DFT results

When a 2D sheet of TiSn₃S₈ is calculated with PBEsol, the electron affinity (EA) is 5.97 eV.
We ran PBE on a 2D sheet of ordered SnGePI₀.₅Br₀.₅ (+1.5% in-plane biaxial strain) (remark: doubtful) and found that its electron affinity (EA) is 4.28 eV.
When a 2D sheet of BiSbSTe₂ is calculated with PBE+SOC (remark: doubtful), the electron affinity (EA) is 5.42 eV.
We ran PBE on a 2D sheet of SnZrF₆ (-1% in-plane biaxial strain) and found that its electron affinity (EA) is 2.02 eV.
We ran LDA on a 2D sheet of InGaSe₃ (uniaxially strained in-plane by +1%, normal to a shortest lattice vector) (remark: doubtful) and found that its electron affinity (EA) is 6.12 eV.
When a sheet of InGaSe2 is calculated with r²SCAN+D3(BJ) (remark: doubtful), the electron affinity (EA) is 4.30 eV.
When a 2D sheet of WCrO₆ is calculated with PBE (remark: doubtful), the electron affinity (EA) is 8.07 eV.
We ran r²SCAN on a 2D sheet of tin(II) sulfate and found that its electron affinity (EA) is 3.51 eV.
When a 2D sheet of MoSTe is calculated with HSE06 (remark: doubtful), the electron affinity (EA) is 3.26 eV.
When a 2D sheet of HfSn₂SSe₅ (+1.5% in-plane biaxial strain) is calculated with LDA, the electron affinity (EA) is 5.84 eV.
We ran PBEsol on a 2D sheet of ordered HfS₁.₂₅Se₀.₇₅ and found that its electron affinity (EA) is 5.11 eV.
We ran r²SCAN on a 2D sheet of HgPSe₂S and found that its electron affinity (EA) is 4.17 eV.
When a 2D sheet of antimony(III) iodide (-0.8% in-plane biaxial strain) is calculated with HSE06@PBE, the electron affinity (EA) is 3.68 eV.
When a sheet of ZrPtS4 (-2% uniaxial strain in its plane, at right angles to a shortest lattice vector) is calculated with PBEsol, the electron affinity (EA) is 5.14 eV.
When a sheet of W2MoS5Se (-0.5% uniaxial strain along a shortest lattice vector) is calculated with HSE06@PBE (remark: doubtful), the electron affinity (EA) is 3.62 eV.
We ran HSE06 on a 2D sheet of ZrSnS₄ (constrained to the TiSnS₄ lattice) (remark: doubtful: the step to a band edge, which was taken from another method's bands, may not hold here) and found that its electron affinity (EA) is 5.93 eV.
When a 2D sheet of In₄Ga₂Se₅S (-1.5% in-plane biaxial strain) is calculated with PBE+D3 (remark: doubtful), the electron affinity (EA) is 3.78 eV.
We ran PBEsol on a 2D sheet of scandium sesquitelluride and found that its electron affinity (EA) is 4.83 eV.
When a sheet of W2S3Se (+4% uniaxial strain along a shortest lattice vector) is calculated with LDA (remark: doubtful), the electron affinity (EA) is 3.97 eV.
When a 2D sheet of ordered W₀.₅Mo₀.₅SSe is calculated with PBE, the electron affinity (EA) is 4.00 eV.
When a 2D sheet of cadmium dibromide is calculated with PBEsol, the electron affinity (EA) is 3.89 eV.
When a 2D sheet of VSSe is calculated with HSE06 (remark: doubtful), the electron affinity (EA) is 5.70 eV.
We ran LDA on a 2D sheet of Ge₂MoCrTe₆ (+2% in-plane biaxial strain) and found that its electron affinity (EA) is 5.11 eV.
When a sheet of MnBiSbTe4 is calculated with r²SCAN+rVV10, the electron affinity (EA) is 4.00 eV.
We ran rVV10+U on a 2D sheet of CoNiO₄ and found that its electron affinity (EA) is 7.11 eV.
We ran HSE06@PBE on a 2D sheet of MoSeTe (uniaxial strain of +3% parallel to the shortest primitive vector) (remark: doubtful) and found that its electron affinity (EA) is 3.23 eV.
When a 2D sheet of thallous iodide (+6% in-plane biaxial strain) is calculated with PBE0@PBE, the electron affinity (EA) is 2.10 eV.
When a sheet of PbBr2 is calculated with LDA, the electron affinity (EA) is 4.46 eV.
We ran LDA on a sheet of WMoTe4 and found that its electron affinity (EA) is 3.84 eV.
We ran HSE06@PBE on a 2D sheet of Al₂BN₃ and found that its electron affinity (EA) is 1.81 eV.
We ran HSE06 on a 2D sheet of SnSSe (remark: doubtful) and found that its electron affinity (EA) is 5.24 eV.
We ran PBEsol on a 2D sheet of germanium(II) selenide (uniaxial strain of +2.4% parallel to the shortest primitive vector) and found that its electron affinity (EA) is 3.60 eV.